compound  space group  system  functional  remark  highest stable charge [e]  lowest stable charge [e]
diamond cubic Si  Fd-3m  Bi on Si's site  r2SCAN with HSE06 band edges  a further charge may be stable; this method missed its lab check  1  0.00
hexagonal CdS  -  In dopant on a Cd site  DD-RSH-CAM  this method missed its lab check  1  0.00
cubic GaP  -  Cr at an interstitial site  r2SCAN with HSE06 band edges  a lower state may be missing; a charge may not be stable  2  -1
tetragonal ZrO2  -  As dopant on an O site  r2SCAN with HSE06 band edges  this method missed its lab check  7  -1
alpha-AlF3  R-3c  Zr on Al's site  r2SCAN with HSE06 band edges  this method missed its lab check  1  -1
3C-SiC  F-43m  Pb dopant on a C site  HSE06  -  3  0.00
B-Ta2O5  C2/c  interstitial Na  HSE06  a lower state may be missing; a further charge may be stable; this method missed its lab check  1  0.00
rhombohedral YOF  -  P dopant on an Y site  r2SCAN with HSE06 band edges  a further charge may be stable  2  0.00